DFT results

- Pt1 Ti1 Zr1 (P4/nmm, tetragonal): HSE03 lowest zone-centre optic mode frequency (negative when imaginary) 77.47 cm-1
- orthorhombic Bi2SiO5 (Cmc21, orthorhombic), +3.6% shear, axes [001] and [010]: r2SCAN-L strain energy per atom 2.827 meV atom⁻¹, stress in shear 1.805 GPa
- S3 Te2 Zn5 (C2, monoclinic): PBEsol average high-frequency dielectric constant 7.461, n_∞ (orientational average) 2.731
- Cd2 Pb1 Rb2 Se4 (C2/m, monoclinic), [010] axis strained uniaxially by +3%: PBEsol lowest zone-centre optic mode frequency (negative when imaginary) 35.57 cm-1, average high-frequency dielectric constant 6.551, n_∞ (orientational average) 2.560
- Hf1 S1 (I41md, tetragonal), (001) in-plane biaxial strain of -2%: r2SCAN strain energy per atom 14.55 meV atom⁻¹, ⟨σ_∥⟩ (tension positive) -7.003 GPa
- Al1 Ti6 Zn1 (Pm-3, cubic): r2SCAN theoretical density 4.838 g/cm3, average nearest-neighbor distance ⟨d_NN⟩ 2.593 angstrom, cell parameter a 5.069 angstrom, average of the 12 shortest interatomic distances from the Al site 2.839 angstrom
- Ir5 P1 Ti1 (P4/mmm, tetragonal): PBEsol+DMFT long-time d-shell moment in the paramagnet (maximum over sites) 0.000 μB, maximum short-time (τ = 0) d-shell moment 1.553 μB, m*/m_band 1.007
- MgBe7S5Se3 (P3m1): GAM directionally averaged hole effective mass (harmonic mean) 0.566 mₑ
- Na2ScInCl6 (R3): PET-OMat-S (machine-learned potential) (remark: without LO-TO splitting) ω_max(Γ) 266 cm-1
- Hf2 N2 S1 (Immm, orthorhombic): PBEsol lowest zone-centre optic mode frequency (negative when imaginary) 93.79 cm-1, average lattice thermal conductivity at 300 K 15.32 W m⁻¹ K⁻¹, directionally averaged lattice thermal conductivity at 300 K without isotope scattering 15.48 W m⁻¹ K⁻¹
- N2 O2 Pt1 (R-3m, rhombohedral): HSE06+D3 calculated VBM–CBM gap 3.4 eV
- Ga1 In2 Se1 Te2 (P-3m1, trigonal): r2SCAN heat of formation -0.4 eV per atom
- Ag2 Cu3 Ge1 (R-3m, rhombohedral): r2SCAN product of resistivity and electron mean free path along the c direction 7.934 10⁻¹⁶ Ω m²
- Br1 I2 Sc1 (C2/m, monoclinic), under 6 GPa: LDA (remark: without LO-TO splitting) ω_max(Γ) 303 cm-1
- Fe1 In2 (Fmmm, orthorhombic): PBEsol (remark: not the ground state) speed of sound (longitudinal, polycrystalline) 3.576 km s⁻¹, S-wave velocity of the polycrystalline material 1.827 km s⁻¹, elastic Debye temperature θ_D 230.2 K
- Be1 Hg3 Te4 (P-4m2, tetragonal): revTPSS volume per atom 32 A^3/atom
- Co1 Ge2 Hf2 Pd1 (P3m1, trigonal): r2SCAN electron-phonon resistivity at 300 K 74 uOhm cm
- Zn2HfO4 (Imma): r2SCAN conduction-band effective mass 0.32 mₑ
- Cd2ZnO3 (Cc), at 5 GPa: HSE06 volume per atom 14 A^3/atom
- Ag1 H6 K2 Rh1 (P-3m1, trigonal): r2SCAN calculated VBM–CBM gap 2.4 eV
- Bi1 F12 Mg1 Sb1 (P1, triclinic), (001) in-plane biaxial strain of +3%: r2SCAN+D3(BJ) calculated E_g (direct) 3.565 eV
- As4 Mg1 Sn2 Zn1 (Pc, monoclinic): PBEsol+D3(BJ) volume per atom 26 A^3/atom
- Rb2Ag2SeTe (P-6m2), -2% biaxial strain in the (10-10) plane: r2SCAN (remark: without LO-TO splitting) ω_max(Γ) 161 cm-1
- Cd3 Se3 Te1 Zn1 (Pm, monoclinic), (010) in-plane biaxial strain of -2.4%: Stillinger-Weber (force field) volume per atom 27 A^3/atom
- As2 Cu1 Sr2 Zn1 (P-6m2, hexagonal): BLYP heat of formation -0.8 eV per atom
- Ga1 La4 Mg1 (P4/mmm, tetragonal): r2SCAN heat of formation -0.2 eV per atom
- Co3 Rh1 (Pm-3m, cubic), in the Ir3Rh lattice: HSE06 (remark: doubtful: the run may have ended in a false, metastable or unconverged electronic or spin state) magnetic moment per atom 1.8 μ_B/atom
- Al1 Mg2 Na1 Te4 (I-42m, tetragonal), under 1.5 GPa: PBEsol cell parameter a 6.873 angstrom, cell length c 10.67 angstrom, theoretical density 4.013 g/cm3, average nearest-neighbor distance ⟨d_NN⟩ 2.681 angstrom, average of the 4 shortest interatomic distances from the Na site 2.995 angstrom
- Au1 Mg2 Ni1 (Fm-3m, cubic): PET-OMat-S (machine-learned potential) (remark: without LO-TO splitting) ω_max(Γ) 283 cm-1
- YTi5Al4 (P4/mmm): PBEsol C33 146.8 GPa, C44 73.79 GPa, Hill-averaged Poisson ratio 0.280, speed of sound (longitudinal, polycrystalline) 6.384 km s⁻¹, S-wave velocity of the polycrystalline material 3.526 km s⁻¹, elastic Debye temperature θ_D 454.6 K
- Al1 Cu1 Hg2 Se4 (I-42m, tetragonal): HSE06 conduction-band effective mass 0.09 mₑ
- Se3 Te1 Y2 (P-4m2, tetragonal): SevenNet-0 (machine-learned potential) (remark: without LO-TO splitting) ω_max(Γ) 149 cm-1